formula  space group  case  method  remark  bond length d of the most stretched Rh–Rh pair at a tensile strain of 30% [Å]
Rh  #225  under uniaxial strain perpendicular to (100), in-plane lattice parameters fixed  r²SCAN  run without spin, though a magnetic state lies lower at the highest stress; past the first instability in r2SCAN  3.116